Calculations on an ordered monolayer of the thiol C7H8S (R-SH → RS* + ½ H2, R = benzyl) on bare (111)-oriented aluminum surface (Γ = 3.63 molecules nm⁻², 1/cell) with r2SCAN+rVV10 on rev-vdW-DF2 geometries (remark: this kind of calculation missed its lab check; such changes were mostly too negative; a thicker slab binds a little more weakly) yield a work function change upon coating of -0.77 eV.

Calculations on an ordered monolayer of the carboxylic acid C3H6O2 (R-COOH → RCOO* + H*, R = ethyl, H* on a surface anion) on unpassivated (10-10) face of wurtzite ZnO (Γ = 3.98 molecules nm⁻², 2/cell) with rev-vdW-DF2 (remark: this kind of calculation missed its lab check; such changes were mostly too negative) yield a Φ_coated − Φ_uncoated (step in E_vac at zero band bending) of -0.66 eV.

With r2SCAN+rVV10 on rev-vdW-DF2 geometries, we obtain for an ordered monolayer of the phosphonic acid C2H7O3P (R-PO(OH)2 → RPO3H* + H*, R = ethyl, H* on a surface anion) on bare (10-10)-oriented AlN surface (Γ = 2.59 molecules nm⁻², 2/cell) (remark: this kind of calculation missed its lab check; such changes were mostly too negative; protons moved, so the layer isn't quite the equation's product) a Φ_coated − Φ_uncoated (step in E_vac at zero band bending) of 0.69 eV.

With optB88-vdW on rev-vdW-DF2 geometries, we obtain for an ordered monolayer of the thiol C11H24S (R-SH → RS* + ½ H2, R = undecyl) on bare (111)-oriented iridium surface (Γ = 4.49 molecules nm⁻², 2/cell) (remark: this kind of calculation missed its lab check; such changes were mostly too negative; noisy by about 0.05 eV) a work function change upon coating of -2.04 eV.

Calculations on an ordered monolayer of the phosphonic acid C6H2F5O3P (R-PO(OH)2 → RPO3H* + ½ H2, R = pentafluorophenyl) on bare (110)-oriented RuAl surface (Γ = 3.99 molecules nm⁻², 2/cell) with r2SCAN+rVV10 on rev-vdW-DF2 geometries (remark: this kind of calculation missed its lab check; r2SCAN+rVV10's magnetism here may be an artefact; such changes were mostly too negative) yield a work function change upon coating of -0.49 eV.

Calculations on an ordered monolayer of the amine C6H7N (R-NH2 → RNH2*, R = phenyl) on bare CoSi2(111), ending in a Si-Co-Si trilayer (Γ = 3.28 molecules nm⁻², 2/cell) with rev-vdW-DF2 (remark: this kind of calculation missed its lab check; such changes were mostly too negative; not every molecule is bonded to the surface) yield a work function change upon coating of -1.61 eV.

Calculations on an ordered monolayer of the phosphonic acid C12H27O3P (R-PO(OH)2 → RPO3H* + ½ H2, R = dodecyl) on unpassivated θ-TaN(0001), Ta-terminated (Γ = 3.36 molecules nm⁻², 1/cell) with rev-vdW-DF2 (remark: this kind of calculation missed its lab check; such changes were mostly too negative; a packing that reacted further is lower, so the layer may not last) yield a work function change upon coating of -3.03 eV.

With rev-vdW-DF2, we obtain for an ordered monolayer of the carboxylic acid C13H23F3O2 (R-COOH → RCOO* + ½ H2, R = 12,12,12-trifluorododecyl) on bare (110)-oriented tungsten surface (Γ = 4.04 molecules nm⁻², 2/cell) (remark: this kind of calculation missed its lab check; such changes were mostly too negative; a carboxylate has bent over, and binds through its carbon too) a work function change upon coating of -0.51 eV.

Calculations on an ordered monolayer of the carboxylic acid C9H18O2 (R-COOH → RCOO* + ½ H2, R = octyl) on bare (110)-oriented copper surface (Γ = 3.72 molecules nm⁻², 1/cell) with BEEF-vdW on rev-vdW-DF2 geometries (remark: this kind of calculation missed its lab check; such changes were mostly too negative; a thicker slab binds a little more weakly) yield a work function change upon coating of -0.13 eV.

Calculations on an ordered monolayer of the sulfonic acid C6H6O3S (R-SO3H → RSO3* + ½ H2, R = phenyl) on bare Ni(111) (3.21 molecules per nm², 1 per cell) with BEEF-vdW on rev-vdW-DF2 geometries (remark: this kind of calculation missed its lab check; such changes were mostly too negative) yield a work function change upon coating of -0.50 eV.

Calculations on an ordered monolayer of the carboxylic acid C12H25NO2 (R-COOH → RCOO* + H*, R = 11-aminoundecyl, H* on a surface anion) on adsorbate-free rutile-type TiO2(110) (Γ = 5.23 molecules nm⁻², 2/cell) with BEEF-vdW on rev-vdW-DF2 geometries (remark: this kind of calculation missed its lab check; sensitive to the slab's thickness; such changes were mostly too negative; not every molecule is bonded to the surface; protons moved, so the layer isn't quite the equation's product) yield a Φ_coated − Φ_uncoated (step in E_vac at zero band bending) of -2.05 eV.

With optB88-vdW on rev-vdW-DF2 geometries, we obtain for an ordered monolayer of the phosphonic acid C10H6F17O3P (R-PO(OH)2 → RPO3* + H2, R = 1H,1H,2H,2H-perfluorodecyl) on bare (111)-oriented rhodium surface (Γ = 2.3 molecules nm⁻², 1/cell) (remark: this kind of calculation missed its lab check; such changes were mostly too negative; noisy by about 0.05 eV) a work function change upon coating of 0.46 eV.

With r2SCAN+rVV10 on rev-vdW-DF2 geometries, we obtain for an ordered monolayer of the thiol C4H10S (R-SH → RS* + H*, R = butyl, H* on a surface anion) on bare (10-10)-oriented GaN surface (Γ = 4.06 molecules nm⁻², 2/cell) (remark: this kind of calculation missed its lab check; such changes were mostly too negative) a Φ_coated − Φ_uncoated (step in E_vac at zero band bending) of -0.82 eV.

With BEEF-vdW on rev-vdW-DF2 geometries, we obtain for an ordered monolayer of the sulfonic acid C18H38O3S (R-SO3H → RSO3* + H*, R = octadecyl, H* on a surface anion) on adsorbate-free rutile-type GeO2(110) (Γ = 3.74 molecules nm⁻², 2/cell) (remark: this kind of calculation missed its lab check; sensitive to the slab's thickness; such changes were mostly too negative) a Φ_coated − Φ_uncoated (step in E_vac at zero band bending) of -1.16 eV.

With optB88-vdW on rev-vdW-DF2 geometries, we obtain for an ordered monolayer of the amine C18H39N (R-NH2 → RNH2*, R = octadecyl) on bare (111)-oriented palladium surface (Γ = 5.09 molecules nm⁻², 1/cell) (remark: this kind of calculation missed its lab check; r2SCAN+rVV10's magnetism here may be an artefact; such changes were mostly too negative; noisy by about 0.05 eV) a work function change upon coating of -3.27 eV.

With BEEF-vdW on rev-vdW-DF2 geometries, we obtain for an ordered monolayer of the amine C18H39N (R-NH2 → RNH2*, R = octadecyl) on bare Ag(111) (3.97 molecules per nm², 2 per cell) (remark: this kind of calculation missed its lab check; such changes were mostly too negative; not every molecule is bonded to the surface) a work function change upon coating of -1.48 eV.

Calculations on an ordered monolayer of the alcohol C18H38O (R-OH → RO* + ½ H2, R = octadecyl) on bare (111)-oriented platinum surface (Γ = 3.75 molecules nm⁻², 1/cell) with r2SCAN+rVV10 on rev-vdW-DF2 geometries (remark: this kind of calculation missed its lab check; such changes were mostly too negative) yield a work function change upon coating of -1.03 eV.

Calculations on an ordered monolayer of the amine C4H11N (R-NH2 → RNH2*, R = butyl) on bare Au(111) (5.49 molecules per nm², 2 per cell) with rev-vdW-DF2 (remark: this kind of calculation missed its lab check; such changes were mostly too negative; without the herringbone reconstruction; not every molecule is bonded to the surface) yield a work function change upon coating of -2.21 eV.

With rev-vdW-DF2, we obtain for an ordered monolayer of the thiol C8H18S (R-SH → RS* + ½ H2, R = octyl) on bare Ru(10-10) (3.49 molecules per nm², 2 per cell) (remark: this kind of calculation missed its lab check; such changes were mostly too negative) a work function change upon coating of -0.92 eV.

Calculations on an ordered monolayer of the alcohol C18H38O (R-OH → RO* + H*, R = octadecyl, H* on a surface anion) on adsorbate-free rutile-type SnO2(110) (Γ = 4.66 molecules nm⁻², 2/cell) with r2SCAN+rVV10 on rev-vdW-DF2 geometries (remark: this kind of calculation missed its lab check; sensitive to the slab's thickness; such changes were mostly too negative; protons moved, so the layer isn't quite the equation's product) yield a Φ_coated − Φ_uncoated (step in E_vac at zero band bending) of -2.22 eV.

Calculations on an ordered monolayer of the thiol C11H25NS (R-SH → RS* + H*, R = 11-aminoundecyl, H* on a surface anion) on bare monoclinic HfO2(001) (3.79 molecules per nm², 1 per cell) with rev-vdW-DF2 (remark: this kind of calculation missed its lab check; such changes were mostly too negative; the surface may rebuild to a lower form) yield a Φ_coated − Φ_uncoated (step in E_vac at zero band bending) of -1.16 eV.

Calculations on an ordered monolayer of the alcohol C8H18O (R-OH → RO* + ½ H2, R = octyl) on bare (110)-oriented NiAl surface (Γ = 3.46 molecules nm⁻², 2/cell) with r2SCAN+rVV10 on rev-vdW-DF2 geometries (remark: this kind of calculation missed its lab check; such changes were mostly too negative) yield a work function change upon coating of -1.88 eV.

With r2SCAN+rVV10 on rev-vdW-DF2 geometries, we obtain for an ordered monolayer of the thiol C12H26S (R-SH → RS* + ½ H2, R = dodecyl) on bare β-Mo2N(001) (Γ = 3.69 molecules nm⁻², 2/cell) (remark: this kind of calculation missed its lab check; r2SCAN+rVV10's magnetism here may be an artefact; such changes were mostly too negative) a work function change upon coating of -0.76 eV.

With rev-vdW-DF2, we obtain for an ordered monolayer of the phosphonic acid C6H6F9O3P (R-PO(OH)2 → RPO3H* + ½ H2, R = 1H,1H,2H,2H-perfluorohexyl) on bare TiN(100) (3.2 molecules per nm², 2 per cell) (remark: this kind of calculation missed its lab check; such changes were mostly too negative) a work function change upon coating of 1.53 eV.

Calculations on an ordered monolayer of the amine C8H19N (R-NH2 → RNH2*, R = octyl) on bare (110)-oriented tantalum surface (Γ = 3.72 molecules nm⁻², 2/cell) with BEEF-vdW on rev-vdW-DF2 geometries (remark: this kind of calculation missed its lab check; such changes were mostly too negative) yield a work function change upon coating of -2.54 eV.

With rev-vdW-DF2, we obtain for an ordered monolayer of the carboxylic acid C19H38O2 (R-COOH → RCOO* + H*, R = octadecyl, H* on a surface anion) on bare tetragonal SrTiO3(001), TiO2-ended (Γ = 4.95 molecules nm⁻², 3/cell) (remark: this kind of calculation missed its lab check; such changes were mostly too negative) a Φ_coated − Φ_uncoated (step in E_vac at zero band bending) of -0.79 eV.

With optB88-vdW on rev-vdW-DF2 geometries, we obtain for an ordered monolayer of the phosphonic acid C12H27O3P (R-PO(OH)2 → RPO3H* + H*, R = dodecyl, H* on a surface anion) on bare (110)-oriented RuO2 surface (Γ = 5.1 molecules nm⁻², 2/cell) (remark: this kind of calculation missed its lab check; r2SCAN+rVV10's magnetism here may be an artefact; such changes were mostly too negative; noisy by about 0.05 eV; not every molecule is bonded to the surface; protons moved, so the layer isn't quite the equation's product; without spin, though the layer may be magnetic) a work function change upon coating of -0.68 eV.